Formula, Symmetry, Functional, Result
RhPdPt2, P4/mmm, DFT-r2SCAN, L* value 90; redness (a*) -1; CIELAB b* 3; chroma (C*ab) 3
ZnSb2O6, P42/mnm, DFT-r2SCAN, per-atom electron population of the occupied Zn(3d) states 9.9; mean energy of the filled zinc 3d states measured from the valence band edge -3.72 eV; per-atom electron population of the occupied Sb(5s) states 0.7; mean energy of the filled antimony 5s states measured from the valence band edge -8.50 eV; per-atom electron population of the occupied Sb(5p) states 1.1; mean energy of the filled antimony 5p states measured from the valence band edge -4.98 eV